First-principles data

Compound, Symmetry, System, Method, Remark, Result
"amorphous mixed oxide of indium, gallium and zinc in the atomic proportions 4:1:1", -, "O atom (bonded to 1 In, 1 Ga and 2 Zn; 3.02 Å from the defect) at an O vacancy holding one H (charge +1; as H on metal; the missing O was bonded to 2 In, 1 Ga and 1 Zn; nearest metals Ga at 1.6 Å, Zn at 2.1 Å, In at 2.4 Å, In at 2.5 Å and Ga at 3.2 Å)", DFT (r2SCAN), "not checked against measurements; a learned potential made the glass; without the cell's charged background, about 0.2 eV higher per unit of positive charge; with the core hole its sign may differ", O 1s BE shift (initial state only) vs. mean O BE of the defect-free film 0.18 eV; initial-state O 1s core-level binding energy shift relative to the same atom in the defect-free structure 0.05 eV
the second intermediate in the aqueous cleavage of the Si-O bond of SiF3-OSi(OH)3 (a cluster model of SiO2) by HF, -, "6 further explicit waters, etchant at 1 mol/L, associative path; at this point: adduct", B3LYP-D4/C-PCM, -, r(Si–O_leaving) 1.714 Å
4H-SiC, "P6_3mc, no. 186", "sulfur atom occupying a carbon lattice site paired with a vanadium atom occupying a silicon lattice site, 4H polytype, charge +1, spin 1, on the quasi-cubic site of C and the quasi-cubic site of Si, about C3v symmetry, nucleus: C with 3 Si at 1.84 to 1.85 Å and 1 V at 1.98 Å, 1.98 Å from the atom with the most spin, mean of 3 alike", DD-PBE0 on HSE06 geometries, -, A_iso(¹³C) -9.90 MHz; ¹³C anisotropic hyperfine parameter b (A∥ = a + 2b) 1.60 MHz; net unpaired spin inside the atomic Voronoi polyhedron 0.007 electrons
Te1 Zn1, "F-43m, no. 216", "tin atom occupying a zinc lattice site, lowest formation energy configuration for each q", hybrid DFT (HSE06), not checked against measurements, "ΔEf (q = +2, EF = E_VBM) at a hydrostatic volume change ΔV/V0 = -1.5% 116 meV; ΔEf (q = +2, EF = E_VBM) at a hydrostatic volume change ΔV/V0 = +1.5% -112 meV; strain-induced shift in formation energy under -2% in-plane biaxial strain on (001), q = +2, EF = E_VBM 260 meV; strain-induced shift in formation energy under +2% in-plane biaxial strain on (001), q = +2, EF = E_VBM 53 meV; strain-induced shift in formation energy for charge state q = +2 with EF at the valence band maximum, uniaxial stress along [110], ε = -1% 131 meV; strain-induced shift in formation energy for charge state q = +2 with EF at the valence band maximum, uniaxial stress along [110], ε = +1% 15 meV"
Ru1 Ti1, "Pm-3m, no. 221", "scandium diffusion via vacancies, starting from Sc_Ru + V_Ru, lowest-energy pair with Sc moved to the Ti site", PBEsol on r2SCAN geometries, not checked against measurements; a structure wasn't relaxed in its final electronic state; an upper bound; activation energies built on it missed their lab check, "migration barrier in all three dimensions 4.36 eV; E_saddle,max (solute hops) − E_min (solute–vacancy pair) 2.64 eV"
Br/Ge(100)-(2×1) with Br-Ge-Ge-Br dimers, -, "etch step (*Ge)GeBr3 + HBr(g) → *GeH + GeBr4(g) (HBr breaking the last Ge-Ge back bond; once the site has reacted with 2 Br2), 1.28 nm² slab model", HSE06-D3(BJ)//r2SCAN+rVV10, "includes the strain of a crowded layer; its k-points omit Γ, so the gap may be too wide; may include the relief of strain in an etched pit; other bonds change too", "computed HOMO–LUMO gap of the thin slab after the step (including surface states, any gaseous product removed) 1.77 eV; highest occupied energy level of the slab relative to vacuum after the reaction step and removal of any gaseous product -6.36 eV; vacuum-aligned lowest unoccupied level of the product slab, free of gaseous products -4.59 eV"
a-SiO2 with 4.1 surface OH sites per nm², -, "band of the Si-O stretch of OH bonded to Si (the 2nd highest in wavenumber of 3 such; one mode per cell) at the reacting site after the step O-SiHCl2* + H2O → O-SiHCl(OH)* + HCl (earlier: SiHCl3 binds at O-H and loses Cl as HCl), A_cell = 1.5 nm²", r2SCAN+rVV10, "one small patch, and a learned potential made the glass; the product may have lower forms", proportion of the band due to the named motion 77 %
Ga1 N1, "P6_3mc, no. 186", "N-site O at a full basal ⟨a⟩ screw dislocation, Burgers vector 1/3⟨11-20⟩, line along ⟨11-20⟩, core structure: shuffle set, in the middle of a six-membered ring, one defect per 12.7 Å of line", HSE06 on r2SCAN geometries, the same calculation in r2SCAN missed its lab check in Si, "dislocation binding energy for a Fermi level 0.16 eV above the valence band maximum, positive if attractive 0.66 eV; dislocation binding energy for a Fermi level 2.98 eV above the valence band maximum, positive if attractive 0.66 eV"
otherwise bare GaN(10-10), -, "reaction H* + H* → H2(g) (recombinative desorption) at two bonded surface atoms (Sc-H and N-H), lateral cell area of 1.32 nm²", RPBE//r2SCAN+rVV10, r2SCAN+rVV10 missed its lab check on barriers, "activation energy barrier (Ea) 0.80 eV; ΔE‡_rev (adsorbed products) 0.40 eV; ΔE‡_overall, largest rise from any state to a subsequent one, desorption step included 0.80 eV"
cubic Y2O3, -, "aluminum atom occupying an yttrium lattice site paired with a fluorine atom occupying an oxygen lattice site, lowest formation energy configuration for each q", DD-r2SCAN, not checked against measurements, "minimum principal component of the elastic dipole tensor, charge state +1, Fermi level at the valence band maximum (positive for expansion) -14.5 eV; intermediate principal value of the elastic dipole tensor (positive = expansive) for charge state +1, Fermi level at the VBM -13.9 eV; most positive principal value of the elastic dipole tensor for charge state +1, Fermi level pinned at the VBM (positive for an expansive defect) -10.4 eV"
gaseous NbCl4(NEtMe), -, name: tetrachloro(ethylmethylamido)niobium, ωB97X-D3(BJ), -, stockholder (Hirshfeld) charge on Nb 0.76 e; Hirshfeld q_min(Cl) -0.24 e; most positive chlorine Hirshfeld atomic charge -0.19 e; Hirshfeld group charge of the methylethylamido (NMeEt) ligand 0.10 e
CH3* on cod-precovered Ru(0001) (1.3 cod/nm²), -, "1.59 nm² cell, cod: 1,5-cyclooctadiene", optB88-vdW//rev-vdW-DF2, the same calculation in rev-vdW-DF2 missed its lab check on clean surfaces, "surface binding energy of the adsorbate, Eb (negative if bound) -2.02 eV"
gas-phase abstraction Ru(C2H5)Cp(CO)2 + O → Ru(CH3CH)Cp(CO)2 + OH, -, -, ωB97X-D3(BJ), -, length of the reacting C–H bond in the first reactant 1.10 Å; MBO of the reacting C–H bond in reactant 1 0.95; Hirshfeld charge of Ru in the first reactant 0.33 e; Hirshfeld charge of the reaction-site C atom in the first reactant -0.20 e
amorphous phase of InGaZnO4 (270 K/ps quench), -, "interstitial H (charge 0; as H on metal; nearest metals Zn at 1.8 Å, In at 2.1 Å, In at 2.7 Å, Ga at 3.2 Å and In at 3.5 Å)", hybrid DFT (HSE06), not checked against measurements; a learned potential made the glass; the structure isn't a minimum in HSE06, "energy relative to the mean of the two neighbouring charge states, positive if this form is never stable, counting only the hydride at -1 2.38 eV"
bilayer of GaSe-type Ga2SSe (S-Ga-Ga-Se from the bottom) in AbbA CbbC stacking, -, "stacking listed bottom to top, anions in uppercase", rev-vdW-DF2, not checked against measurements, electrostatic potential difference (vacuum above minus vacuum below) 491.6 mV; rigid-layer shear mode frequency 14.9 cm⁻¹; ω_LBM (rigid layers) 26.1 cm⁻¹
first transition state in the aqueous cleavage of the Ge-O bond of Ge(OH)3-OSiH3 (a cluster model of SiGe's oxide) by F⁻, -, "2 further explicit waters, etchant at 1 mol/L, associative path; at this point: Ge-F forms", B3LYP-D4/C-PCM, -, r(Ge–O_leaving) 1.793 Å; magnitude of the imaginary frequency ν‡ 117 cm⁻¹; bond-forming Ge–F distance 2.498 Å; attack angle relative to the bond to the leaving group 172 °
amorphous In-Ga oxide (In:Ga = 1:5), -, "O atom (bonded to 1 In and 2 Ga; 2.92 Å from the defect) at an O vacancy holding one H (charge +1; as H on metal; the missing O was bonded to 3 Ga; nearest metals Ga at 1.8 Å, Ga at 2.0 Å, Ga at 2.1 Å, Ga at 3.1 Å and Ga at 3.6 Å)", DFT (r2SCAN), such values missed their lab check; a learned potential made the glass, ¹⁷O quadrupolar coupling constant C_Q 5.06 MHz; η (EFG) 0.41
"hydroxylated α-Al2O3(0001), with 15.3 bridging OH per nm²", -, "band of the bend of CH bonded to two C and Ru (the 6th highest in wavenumber of 7 such; one mode per cell) at the reacting site after the step Ru(chd)(CO)3 → Ru(chd)(CO)2* + CO (chd = 1,3-cyclohexadiene), 1.4 nm² cell", rev-vdW-DF2, not checked against measurements; the product may have lower forms, IR intensity per cell from the dynamic dipole normal to the surface 1.0 km/mol
the gas-phase abstraction AlH(CH3)2 + CF3 → AlH(CH2)(CH3) + CHF3, -, -, r2SCAN-D4//ωB97X-D3(BJ), -, ΔH_rxn at 298 K -26.5 kJ/mol
amorphous GaZnO_x (Ga/Zn = 1/5), -, "O atom (bonded to 1 Ga and 3 Zn; 2.55 Å from the defect) at an O vacancy with one H 2.6 Å away (charge -1; as H on metal; the missing O was bonded to 1 Ga and 2 Zn; the metals nearest to the vacant site are Zn at 1.4 Å, Zn at 1.5 Å, Zn at 1.8 Å, Ga at 2.5 Å and Zn at 2.9 Å)", HSE06 on r2SCAN geometries, "such values missed their lab check; a learned potential made the glass; it may ionize in a larger cell; metals trap two of the electrons, and in HSE06 such forms are almost never as stable as charge +1", ¹⁷O quadrupolar coupling constant C_Q -3.16 MHz
"Cl/Si(100)-(2×1) (1 ML, one Cl per dimer atom)", -, "C atom (in CH3; bonded to 3 H, and to Si of the surface) of reacted AlHMe2 (split into CH4AlCl (with Cl from the slab, on Cl) and CH3 (on Si)), coverage = 0.85/nm2", HSE06 ΔSCF on r2SCAN+rVV10 geometries, "its lab check passed, but had no case like this; other products may be lower", "C 1s binding energy (referenced to the vacuum level of the adsorbate-free surface, calibrated to one measured line) 289.07 eV"
the aqueous cleavage of the Ga-N bond of GaF2(H2O)-NHGa(OH)2(H2O) (a cluster model of GaN) by water, -, "3 further explicit waters, in pure water, hydrolysis", r2SCAN-D4/SMD//B3LYP-D4, "this method missed its lab check; the change with temperature is unreliable; the metal has fewer neighbors than in many solids, so may react far more easily than its film; the metal may hold too few waters; ωB97M-V's barriers on metals are below measured ones; forms with a further bridge, which can be much lower, were left out", log10(k_Eyring/s⁻¹) per bond at 80 °C in pure water 4.2; log10(k_Eyring/s⁻¹) per bond at 160 °C in pure water 5.4
"Zn0.67Mg0.33O (wurtzite), In content 4.17% of cation sites, compensating cation vacancies 2.08% of cation sites", -, "fully relaxed, single Zn29Mg16In2O48 SQS, single domain", hybrid DFT (HSE06), not checked against measurements, "piezoelectric constant e31 -0.44 C/m2; piezoelectric constant e15 -0.39 C/m2; e31,f -2.20 C/m2"
amorphous Ga-Zn oxide (Ga:Zn = 2:1), -, "O atom (bonded to 4 Ga; to 3 Ga without the defect; 3.50 Å from the defect) at an O vacancy holding one H (charge -1; as H on metal; the missing O was bonded to 3 Ga; nearest metals Ga at 1.6 Å, Ga at 1.7 Å, Ga at 2.2 Å, Zn at 3.3 Å and Ga at 3.5 Å)", DFT (r2SCAN), such values missed their lab check; a learned potential made the glass; metals trap two of the electrons, ¹⁷O quadrupolar coupling constant C_Q 3.13 MHz; η (EFG) 0.40
"amorphous mixed oxide of indium, gallium and zinc in the atomic proportions 3:2:1", -, "Ga atom (bonded to 5 O; 3.31 Å from the defect) at interstitial H (charge -1; as H on metal; nearest metals In at 1.8 Å, Ga at 2.4 Å, Ga at 2.9 Å, In at 2.9 Å and Zn at 3.0 Å)", LAK on r2SCAN geometries, such values missed their lab check; a learned potential made the glass; usually not the lowest form at this charge, ⁷¹Ga QCC (C_Q) -28.5 MHz
monoclinic ZrO2, -, "nitrogen atom occupying an oxygen lattice site paired with a scandium atom occupying a zirconium lattice site, defect charge +1, O site with CN = 3, C1 point symmetry", HSE06 at r2SCAN's lattice, -, N-O bond distance at the defect site 1.375 Å
Al3 Ni2, "P-3m1, no. 164", "solute Nb atoms, chemical potentials bounded by the elemental phases or spontaneous vacancy formation, competing compounds not considered", DFT (r2SCAN), this method missed its lab check; this route is in doubt, "equilibrium activation energy for diffusion by the Al vacancy mechanism, relative to its most stable site (Ni-rich limit) 2.74 eV; equilibrium activation energy Q for diffusion via Al vacancies in the Al-rich limit, measured from its lowest-energy site 3.80 eV"
"breaking of the Si-C linkage in Si(OH)2F-CH2SiH3 (model of SiC or SiCO) by two HF molecules, aqueous", -, "3 more waters included explicitly, 1 mol dm⁻³ etchant with its components already associated, proceeds associatively", ωB97M-V/C-PCM//B3LYP-D4, this method missed its lab check, "G_rel of the reactant complex (RC) at 25 °C, with the infinitely separated reactants set to zero 26.7 kJ/mol; ΔG of TS1 for Si-F bond formation at 25 °C with respect to the separate reactants 61.7 kJ/mol; ΔG(INT1, adduct) at 25 °C relative to separated reactants 39.4 kJ/mol; G_rel of TS2 (Si–F forming, 3 × H transfer, 25 °C, zero at isolated reactants) 105.5 kJ/mol; ΔG of the second intermediate vs. separated reactants (adduct, 25 °C) 24.3 kJ/mol; Gibbs free energy of TS3 relative to separated reactants, Si-C cleavage with H transfer, at 25 °C 143.5 kJ/mol"
additional O atom in a-Ru50Ti50, -, "in one cell, at the highest saddle of the easiest endless path, with nearby atoms Ti 1.92, Ti 2.00, Ti 2.02, Ru 2.11, Ru 2.19 Å away, without zero-point energy", PBEsol on rescaled r2SCAN geometries, not checked against measurements; for H in metallic glasses such barriers are mostly above the measured ones; a learned potential made the glass, "Ea,perm (per atom, vs. triplet O2 gas) -2.32 eV; Ea for diffusion 1.72 eV"
Ta5N6, P63/mcm, Co migration by the interstitial mechanism, DFT (r2SCAN), -, cobalt Bader net charge in the minimum-energy state 0.89 e; magnetic moment of Co in the lowest-energy state 1.86 Bohr magnetons; relaxation volume Ω_rel of the lowest-energy state 4.3 Å^3; nearest cobalt-nitrogen separation in the lowest-energy state 2.08 Å
an N dangling bond (backed by two Ga and one Al) with S in place of the N near the interface of SiO2 on the polar faces of Al0.25Ga0.75N, -, "1.1 Å into the Al0.25Ga0.75N from interface 2, the N face, (000-1), of Al0.25Ga0.75N against SiO2", hybrid DFT (HSE06), one site in one model; not checked against measurements, passivation reaction energy (negative if exothermic) exchanging atoms with orthorhombic S8 and N2 molecules (Fermi level at mid-gap of Al0.25Ga0.75N) -1.51 eV
amorphous In-Zn oxide (In:Zn = 1:3), -, "In atom (bonded to 5 O; 3.33 Å from the defect) (the higher in coupling of 2 such) at an O vacancy holding two H (charge 0; as two H on metals; the missing O was bonded to 1 In and 3 Zn; nearest metals In at 2.0 Å, Zn at 2.1 Å, Zn at 2.1 Å, Zn at 2.3 Å and In at 3.3 Å)", HSE06 on r2SCAN geometries, "such values missed their lab check, which had only other elements; a learned potential made the glass", ¹¹⁵In nuclear quadrupole coupling constant (C_Q) 329 MHz